Mg2LaTaO6 (C2/m) by HSE06 hybrid DFT -> calculated E_g 4.54 eV
GeO2 (P42/mnm), on the lattice of TiO2 by r²SCAN0 -> calculated E_g 3.57 eV; vs experiment: unstrained GeO2 (rutile, P42/mnm): band gap 4.68 eV